DFT results

reaction NH2* + O* → NH* + OH* on the Al/Ru-terminated RuAl(110) surface by RPBE//rev-vdW-DF2 → transition-state energy relative to the separately adsorbed reactants 1.04 eV
rock-salt NZr (Fm-3m, #225), migration of the In_Zr–V_Zr pair, path: the lowest for long-range travel by GGA-PBEsol (remark: a rival form or path lies close; not checked against measurements) → minimum eigenvalue of ΔPij = Pij(saddle) − ⟨Pij(ground state)⟩, averaged over orientations, P being the elastic dipole tensor (positive for expansion) 5.1 eV, intermediate principal value of the saddle-point elastic dipole tensor relative to the orientation-averaged ground state (positive = expansive) 7.6 eV, max. principal value of the migration dipole tensor, transition state minus orientational average of the ground state (> 0 for expansion) 25.8 eV
rhombohedral BaTiO3 (R3m), Y on Ti's site by DD-RSH-CAM (remark: this method missed its lab check) → trap level Et − Ev (+1/-1) 1.35 eV, trap depth Ec − Et (+1/-1) 3.84 eV
bare Co(0001), surface Co atom (bonded to 9 Co, and to B of the adsorbate; level with the adsorbate-free surface's top heavy atom) beside the adsorbed product of the step BH3 → BH2* + H*, coverage 1.19 per nm² by r2SCAN on r2SCAN+rVV10 geometries (remark: the product may have lower forms) → ground-state QTAIM charge of Co -0.01 e, Bader charge of Co with the core hole (hole charge included) -0.11 e, site-resolved Co spin moment in the electronic ground state 1.71 μB, spin magnetic moment localised on the cobalt site with the core-level vacancy present 0.40 μB